First-principles data

amorphous HfO2 with 6.7 OH/nm², reaction [C3H3N2]H* + Hf(NMe2)4 → [C3H3N2]Hf(NMe2)3* + HNMe2 (Hf(NMe2)4 = tetrakis(dimethylamido)hafnium) at a full inhibitor layer of imidazole (bound by imidazole + OH* → C3H3N2* + H2O; 3.3 per nm²), less one molecule per cell,, slab cell with a surface area of 1.19 nm²; r2SCAN+rVV10 (remark: not checked against measurements; one patch of a glass that a learned potential made; other bonds change too); energy of the adsorbed products relative to the separated reactants -2.23 eV; overall energy change of reaction from isolated reactants to isolated products -1.84 eV
Cu2O(100) with 5.6 bridging OH per nm² (a model of copper's native oxide), carrying the product of O-H* + Mo(MeCp)(CO)2(NO) → O-Mo(CO)2(NO)* + MeCpH, reaction Mo(CO)2(NO)* + H2 → MoH(CO)2(NO)* + H* (with that H on an atom that held the fragment), in-plane cell area 1.43 nm², pressure of the gas 10 Pa; transition-state theory on optB88-vdW//r2SCAN+rVV10 (remark: not checked against measurements); Arrhenius activation energy for reaction from the adsorbed state (250 °C) 1.03 eV; log10 of the first-order rate constant for reaction of the adsorbed species, in s⁻¹, at 250 °C 2.7; log10(k_rev/s⁻¹) at 250 °C 2.6; lg(r_f / s⁻¹) per site, reverse reaction excluded, T = 250 °C -7.2
clean W(110), reaction MoO2Cl2 → MoO2Cl2* (between the inhibitors) at a full inhibitor layer of ethanol (bound by EtOH → C2H5O* + ½ H2; 6.7 per nm²), less one molecule per cell,, slab cell with a surface area of 1.48 nm²; optB88-vdW//r2SCAN+rVV10 (remark: not checked against measurements; the adsorbed precursor is ionized, so this holds only at about one per cell; the inhibitors move aside, over an unknown barrier; the reference layer relaxed to a lower form; the top may be a constrained point on the way into the layer); E_a from the adsorbed state 0.43 eV
bare Ru(0001), H2O adsorbed on a full inhibitor layer of 1-hexyne (bound by BuCCH → C6H9* + ½ H2; 6.3 per nm²), 1.57 nm² cell; transition-state theory on rev-vdW-DF2//r2SCAN+rVV10 (remark: r2SCAN+rVV10 missed its lab check on layers' densities and losses); Arrhenius parameter E_a of molecular desorption at 250 °C 0.01 eV; log10 of the molecular desorption rate constant in s⁻¹ at 250 °C 13.0; log10 of the molecular desorption rate constant in s⁻¹ at 350 °C 13.0; log10 of the molecular desorption rate constant in s⁻¹ at 450 °C 13.0
clean (100)-oriented TiN surface, reaction [C8H17S]* + Mo(CO)6 → [C8H17S]Mo(CO)5* + CO at a full inhibitor layer of 1-octanethiol (bound by OctSH → C8H17S* + ½ H2; 5.6 per nm²), less one molecule per cell,, slab cell with a surface area of 1.78 nm²; r2SCAN+rVV10 (remark: not checked against measurements; from a constrained structure, not a true saddle; the reference layer relaxed to a lower form); transition-state energy relative to the separated reactants 2.67 eV
amorphous SiO2 with 4.1 OH per nm², bis(ethylcyclopentadienyl)ruthenium adsorbed on a full inhibitor layer of (dimethylamino)dimethyl(3,3,3-trifluoropropyl)silane (bound by SiMe2(C2H4CF3)(NMe2) + H* → SiC5H10F3* + C2H7N; 2.1 per nm²), less one molecule per cell,, 1.45 nm² cell, gas at 10 Pa; transition-state theory on r2SCAN+rVV10 (remark: not checked against measurements; one patch of a glass that a learned potential made; the slab has a lower form; with estimated vibrations); log10 of the equilibrium fractional coverage by the intact molecule at 250 °C, ignoring reactions -4.0
amorphous WO3 surface bearing 4.1 OH groups per square nanometer, a model of the native oxide on W metal, reaction O-H* + Mo(cht)(CO)3 → O-Mo(CO)3(cht·H)* (Mo(cht)(CO)3 = tricarbonyl(cycloheptatriene)molybdenum), in-plane cell area 1.46 nm², pressure of the gas 10 Pa; transition-state theory on rev-vdW-DF2//r2SCAN+rVV10 (remark: this method missed its lab check on sticking probabilities; a lower path may exist; one patch of a glass that a learned potential made); Arrhenius activation energy for reaction from the adsorbed state (250 °C) 0.85 eV; log10 of the first-order rate constant for reaction of the adsorbed species, in s⁻¹, at 250 °C 4.4; log10(k_rev/s⁻¹) at 250 °C 4.0; lg(r_f / s⁻¹) per site, reverse reaction excluded, T = 250 °C -3.0
bare Cu(111), hydridodimethylaluminium adsorbed on a full inhibitor layer of butanethiol (bound by BuSH → C4H9S* + ½ H2; 6.1 per nm²), less one molecule per cell,, 1.48 nm² cell; r2SCAN+rVV10 (remark: not checked against measurements); E_ads of the molecule (negative = bound) -1.62 eV
clean Co(0001), reaction Hf(NEtMe)4 → Hf(NEtMe)3* + NEtMe* (Hf(NEtMe)4 = tetrakis(ethylmethylamido)hafnium), slab cell with a surface area of 1.47 nm²; r2SCAN+rVV10 (remark: not checked against measurements); reaction energy from the separated reactants to the adsorbed products, with the surface annealed -3.05 eV
amorphous Si3N4 with 4.3 NH2 and 4.3 NH per nm², carrying the product of N-H* + Ru(cymene)(chd) → N-Ru(cymene)(chd·H)*, reaction Ru(cymene)(chd·H)* + H2 → RuH(cymene)(chd·H)* + H* (with that H on an atom that held the fragment), 1.16 nm² cell; r2SCAN+rVV10 (remark: not checked against measurements; a lower path may exist; its edge-sharing tetrahedra may be unusually reactive; one patch of a glass that a learned potential made; the reference surface relaxed to a lower form; the slab has a lower form; the surface rearranged as it relaxed); E_a from the adsorbed state 1.01 eV; transition-state energy relative to the separated reactants 0.90 eV
bare c-TaN(100) (distorted), (ethylcyclopentadienyl)(pyrrolyl)ruthenium adsorbed, slab cell with a surface area of 1.54 nm²; RPBE//r2SCAN+rVV10 (remark: not checked against measurements; a structure isn't fully relaxed; its electronic state is in doubt; the adsorbed molecule has a nearly broken bond; the ideal slab's distortion is peculiar to this cell); E_ads of the molecule (negative = bound) -0.64 eV
amorphous MoO3 with 4.1 OH/nm² (model of the native oxide on Mo), reaction O-H* + Ru(cymene)(chd) → O-Ru(cymene)(chd·H)* (Ru(cymene)(chd) = (1,3-cyclohexadiene)(p-cymene)ruthenium), in-plane cell area 1.46 nm², pressure of the gas 10 Pa; transition-state theory on optB88-vdW//r2SCAN+rVV10 (remark: r2SCAN+rVV10 missed its lab check on sticking probabilities; a lower path may exist; an upper limit; from a constrained structure, not a true saddle; one patch of a glass that a learned potential made; the product can fall back, so it assumes a further step that takes 1 s; with estimated vibrations); log10 of the net rate per site in s⁻¹ at 150 °C, ignoring competing reactions -8.0; log10 of the net rate per site in s⁻¹ at 250 °C, ignoring competing reactions -6.5; log10 of the net rate per site in s⁻¹ at 350 °C, ignoring competing reactions -5.6; log10 of the net rate per site in s⁻¹ at 450 °C, ignoring competing reactions -6.0
Mo(110), with half a layer of O in threefold hollows (2×1) versus amorphous Si3N4 with 4.3 NH2 and 4.3 NH per nm², initial uptake of MoF6 with no inhibitor, precursor at 10 Pa; transition-state theory on rev-vdW-DF2//r2SCAN+rVV10 (no better than guessing on published processes) (remark: this method missed its lab check on sticking probabilities; first steps on ideal surfaces, not a film's selectivity; one patch of a glass that a learned potential made; the limits are for a further step that takes 1 s or no time; the slab has a lower form; this approach missed its lab check on selectivity; uptake on O-covered Mo may be too high); lower bound of log₁₀(r_A/r_B) with A = O-covered Mo and B = Si3N4 at 400 °C 0.2; lower bound of log₁₀(r_A/r_B) with A = O-covered Mo and B = Si3N4 at 550 °C -1.7; upper limit of log10 of the uptake rate on oxygen-covered molybdenum over that on Si3N4 at 400 °C 2.9; upper limit of log10 of the uptake rate on oxygen-covered molybdenum over that on Si3N4 at 550 °C 3.3
β-Mo2N-type W2N(001), tetragonal, bare, tetrakis(dimethylamido)hafnium adsorbed, in-plane cell area 1.46 nm², pressure of the gas 10 Pa; transition-state theory on rev-vdW-DF2//r2SCAN+rVV10 (remark: not checked against measurements; its electronic state is in doubt; the slab has a lower form); log10 of the equilibrium fractional coverage by the intact molecule at 250 °C, ignoring reactions 0.0
amorphous InGaZnO4 with 6.9 OH/nm², (cyclopentadienyl)tris(dimethylamido)hafnium adsorbed, in-plane cell area 1.16 nm², pressure of the gas 10 Pa; transition-state theory on ωB97M-V//r2SCAN+rVV10 (remark: not checked against measurements; one patch of a glass that a learned potential made; the slab has a lower form); log10 of the equilibrium fractional coverage by the intact molecule at 250 °C, ignoring reactions 0.0
dimerized (100) face of Si0.5Ge0.5 (2×1 reconstruction, every dimer atom singly H-terminated), reaction Ge-H* + GeCl4 → Ge-Cl* + GeHCl3, slab cell with a surface area of 1.22 nm²; optB88-vdW//r2SCAN+rVV10 (remark: r2SCAN+rVV10 missed its lab check on barriers; a lower path may exist; one random arrangement of the alloy); E_a from the adsorbed state 0.95 eV; transition-state energy relative to the separated reactants 0.49 eV